Computed values

EV93 run on Cd2MgTe3 (space group Cc) finished: calculated band gap = 1.82 eV
r2SCAN+D3(BJ) run on GeSeTe (space group Immm), under 1.5 GPa pressure finished: volume = 28.6 Å³ per atom
GGA-PBEsol run on N4ScTi3 (space group P6_3/mmc) finished: bulk modulus = 275 GPa
GGA-PBEsol run on Co2Fe5Ni (space group R3m) finished: magnetic moment = 2.10 μB per atom
r²SCAN run on FeNiCu2 (space group I-4m2), on the lattice of FePtCu2 finished: magnetic moment = 1.00 μB per atom
GGA-PBEsol run on Au2CdGeS4 (space group Pmn2_1), (100) biaxial strain, ε = +1.6% finished: electron effective mass = 0.40 electron masses
LDA run on NpPSe (space group P4/nmm) finished: magnetic moment = 1.12 μB per atom
DD-r2SCANH run on C8H2Cl4O4 (space group C2/m), at 3 GPa finished: calculated smallest direct gap = 5.701 eV